Formula, Symmetry, Theory, Small-sphere absorption in water over the 400–700 nm range [μm²/μm³], Small-sphere absorption in water over the 700–1350 nm range [μm²/μm³]
MgHfIr4Zn2, "P4/mmm, No. 123", r²SCAN, 14, 7.3